Calculated properties

Formula	Symmetry	Method	Remark	Result
Y2LiCsO4	R3m	r2SCAN	-	theoretical density 4.98 g/cm^3; E_hull (compound itself excluded from the hull) 57 meV/atom; E_coh 5.71 eV per atom
AcTe	Pm-3m	LDA	-	volume per atom 31.3 Å^3/atom
inverse perovskite PbBa3O	-	PBE	-	theoretical density 6.28 g/cm^3; E_hull (compound itself excluded from the hull) -45 meV/atom; E_coh 3.73 eV per atom; DOS at the Fermi level 0.04 per eV per atom
GaN incorporating 29% AlN and 10^16.5 magnesium atoms per cm³, grown at 900 °C with anion share 1 under a hydrogen pressure of 10^0 bar and subsequently heat-treated at 900 °C	-	r²SCAN	hydrogen from H2 or its compound with the anion, whichever gives it the lower chemical potential	Fermi level at room temperature 0.239 eV